Computed values

With DD-PBE0 on HSE06 geometries, we obtain for a substitutional Sc dopant (ScSi) in diamond cubic Si (charge 0, spin 1/2, about Cs symmetry, nucleus: Si with 4 Si at 2.32 to 2.36 Å, 2.32 Å from the atom with the most spin) (remark: sensitive to the k-mesh) a site spin magnetisation (Voronoi-cell integration) of 0.018 electrons.